DFT results

Task: estimate the r²SCAN+rVV10 result for P_O in Hf6O (space group C2/m, #12) (site fraction 1/4) (remark: doubtful: it includes the strain energy of another functional's geometry).
Answer: substitution energy 4.52 eV

Q: What does PBEsol give for Ga substituting for Cu in Au3Cu (space group Pm-3m) (12.5% Ga)?
A: The D(E) averaged from about 0.4 eV below to about 0.4 eV above E_F is 0.308 states/eV per atom.

Q: What does vdW-DF2 give for a neutral Mg vacancy (next to 10 Mg) in SrMg11Ni (space group P-1) (26-atom cell)?
A: The D(E) averaged from about 0.4 eV below to about 0.4 eV above E_F is 0.552 states/eV per atom.

Task: estimate the PBEsol result for Se_Cl (next to 1 Au) in tetragonal double perovskite Cs2AgAuCl6 (site fraction 1/18).
Answer: total spin magnetic moment of the cell 1 Bohr magnetons and largest on-site spin moment 0.464 Bohr magnetons

Q: What does r2SCAN give for neutral Rh_Sn in CrRh2Sn (space group I4/mmm, #139) (simulation box of 32 atoms) (remark: doubtful: the average over energy may be far from the value at the Fermi level itself, and can even change the other way)?
A: The D(E) averaged from about 0.4 eV below to about 0.4 eV above E_F is 0.649 states/eV per atom.

Q: What does MACE-MPA-0 (machine-learned potential) give for SrCa2Zn3 (space group P4/mmm, #123)?
A: The elastic stiffness coefficient c44 is 20.94 GPa, the Hill-averaged Poisson ratio is 0.216, the longitudinal sound velocity v_l (polycrystalline) is 3.724 km/s, the polycrystalline transverse sound velocity is 2.242 km/s and the Debye temperature from elastic constants is 246.8 K.

Task: estimate the r2SCAN result for neutral Vac_Sn in ScZnSn (space group Pnma, #62) (pure-element reservoirs, 24-atom supercell).
Answer: defect formation enthalpy ΔH_f 1.29 eV

Q: What does mBJ give for CdMg4ZnTe6 (space group Cm, #8)?
A: The computed band gap E_g is 2.79 eV.